Computed values

| crystal | symmetry | system | theory | remark | result | experiment |
|---|---|---|---|---|---|---|
| AlLiRb<sub>2</sub>H<sub>6</sub> | Fm-3m, no. 225 | - | PBEsol+D3(BJ) | - | calculated min. direct gap 2.626 eV | - |
| BiSb<sub>3</sub>SeTe<sub>5</sub> | Cm, no. 8 | - | rev-vdW-DF2 | doubtful: the gap is so narrow that the bands may be crossed or inverted | calculated min. direct gap 0.031 eV | - |
| ZnCaP | C2/m, no. 12 | - | DFT-HSE06 | - | calculated min. direct gap 1.258 eV; hole conductivity effective mass (directional harmonic mean) 0.732 mₑ | - |
| Hg3Zn2Se2Te3 | Cm | (010) surface, 6.5 Å film | DFT-HSE06 | - | calculated min. direct gap 1.803 eV | - |
| CdInPSe | - | (11-20) film, about 8 Å thick (on the ordered crystal's own axes) | DFT-PBEsol | - | calculated min. direct gap 1.327 eV | - |
| Al<sub>2</sub>GaAs<sub>3</sub> | P6<sub>3</sub>mc, no. 186 | (10-10) surface, film thickness 3.5 Å | HSEsol | - | calculated min. direct gap 2.926 eV | - |
| CuYOSe | P4/nmm, no. 129 | - | r2SCAN+D3(BJ)-ATM | - | calculated min. direct gap 1.833 eV | optical gap = 2.58 eV (polycrystal, bulk) |
| ordered Hg<sub>0.5</sub>Zn<sub>0.5</sub>S<sub>0.25</sub>Te<sub>0.75</sub> | Cm, no. 8 | (010) surface, film thickness 10.8 Å | DFT-HSE06 | - | calculated min. direct gap 1.660 eV | - |
| Ga2Al3P5 | C2 | (100) surface, 4.3 Å film | HSE03 | - | calculated min. direct gap 1.555 eV | - |
| Si | C2/m, no. 12 | (110) surface, 10.8 Å thick hydrogen-passivated film | HISS | - | calculated min. direct gap 3.094 eV | bulk Si (Fd-3m): smallest direct gap = 3.4 eV (300 K) |
| ordered Cd<sub>0.8</sub>Hg<sub>0.2</sub>S<sub>0.8</sub>Te<sub>0.2</sub> | Imm2, no. 44 | (010) surface, film thickness 8.5 Å | DFT-HSE06 | - | calculated min. direct gap 1.604 eV | - |
| ordered Mg<sub>0.25</sub>Cd<sub>0.75</sub>S<sub>0.25</sub>Te<sub>0.75</sub> | R3m, no. 160 | (11-20) surface, film thickness 8.9 Å | DFT-HSE06 | - | calculated min. direct gap 2.446 eV | - |
| BaZrF6 | Cmme | (110) surface, 6.3 Å film | DFT-HSE06 | - | calculated min. direct gap 8.513 eV | - |
| BaTlAs | P3m1 | (11-20) surface, 11.5 Å film | DFT-HSE06 | - | calculated min. direct gap 1.231 eV | - |
| ordered Ga<sub>0.25</sub>Al<sub>0.75</sub>As<sub>0.25</sub>Sb<sub>0.75</sub> | P3m1, no. 156 | (11-20) surface, film thickness 8.5 Å | sX-LDA | - | calculated min. direct gap 1.661 eV | - |
| Ca<sub>3</sub>N<sub>2</sub> | P-3m1, no. 164 | (10-11) surface, film thickness 17.8 Å | DFT-HSE06 | - | calculated min. direct gap 1.746 eV | bulk Ca3N2 (α, anti-bixbyite, Ia-3): band gap = 1.55 eV |
| NaKRbSb | F-43m, no. 216 | (110) surface, film thickness 11.5 Å | HISS | - | calculated min. direct gap 0.951 eV | - |
| ordered Ba<sub>2</sub>Si<sub>0.5</sub>Ge<sub>0.5</sub> | R-3m, no. 166 | (11-20) surface, film thickness 5.5 Å | GW (G0W0 from r2SCAN) | - | calculated min. direct gap 0.752 eV | - |
| KFrCl<sub>2</sub> | R-3m, no. 166 | - | HSE12s+SOC | - | calculated min. direct gap 5.790 eV | - |
| Pt2SSe3 | P21/m | - | HSE06+D3(BJ) | - | calculated min. direct gap 0.496 eV | - |
| ScRbO<sub>2</sub> | I-42d, no. 122 | (110) surface, film thickness 8.4 Å | DFT-HSE06 | - | calculated min. direct gap 3.884 eV | - |
| AgRbO<sub>2</sub> | C2/c, no. 15 | (100) surface, film thickness 13.1 Å | DFT-HSE06 | - | calculated min. direct gap 2.724 eV | - |
| Pb2CdSn2S5 | R-3m | (11-20) surface, 8.1 Å film | HSE03 | - | calculated min. direct gap 1.778 eV | - |
| ordered Si<sub>1.5</sub>Ge<sub>0.5</sub>C | Pmn2<sub>1</sub>, no. 31 | (100) surface, film thickness 6.2 Å | DFT-HSE06 | - | calculated min. direct gap 0.987 eV | - |
| ordered In<sub>0.5</sub>Al<sub>0.5</sub>Se | I4/mcm, no. 140 | (100) surface, film thickness 4.1 Å | DFT-PBEsol | doubtful: the gap is so narrow that the bands may be crossed or inverted | calculated min. direct gap 0.091 eV | - |
| PtSn<sub>4</sub>S<sub>9</sub>Se | Cm, no. 8 | 2D sheet, layer count 1 | HSE06+D3(BJ) | - | calculated min. direct gap 2.465 eV | - |
| NaO<sub>2</sub>Br | P2<sub>1</sub>/c, no. 14 | - | DFT-HSE06 | - | calculated min. direct gap 3.784 eV | - |
| As<sub>2</sub>OS<sub>2</sub> | P1, no. 1 | - | GW (G0W0 from PBEsol) | - | calculated min. direct gap 2.142 eV | - |
| Zr<sub>3</sub>N<sub>4</sub> | R-3m, no. 166 | (11-20) surface, film thickness 3.4 Å | HISS | - | calculated min. direct gap 2.677 eV | bulk Zr3N4 (cubic Th3P4 type, I-43d): band gap = 1.6 eV (direct; spectroscopy combined with theory, soft X-ray spectroscopy) |
| ordered ZnS<sub>0.4</sub>Se<sub>0.2</sub>Te<sub>0.4</sub> | R3m, no. 160 | (11-20) surface, film thickness 4.0 Å | HISS+SOC | - | calculated min. direct gap 3.859 eV | - |
| Cd<sub>3</sub>S<sub>2</sub>Te | Fdd2, no. 43 | - | DFT (LDA) | - | calculated min. direct gap 0.472 eV | - |
| MgZrO3 | R-3 | (0001) surface, 9.4 Å film | EV93 | - | calculated min. direct gap 3.817 eV | - |